Neutral Ar in an interstitial position (Ar_i) in CdI3 (C2, monoclinic) (32-atom cell, Cd-rich) was studied in r2SCAN+rVV10 (remark: doubtful: it includes the strain energy of another functional's geometry), where its formation energy equals 0.31 eV.